DFT results

Q: What does r2SCAN+rVV10 shifted to the HSE06 gap give for C5H9LuN2O8 [C2221]?
A: The refractive index at long wavelengths is 1.60, the electronic permittivity is 2.57, the refractive index at 589 nm is 1.62, the birefringence at long wavelengths is 0.058, the birefringence at 589 nm is 0.059 and the Abbe number is 52.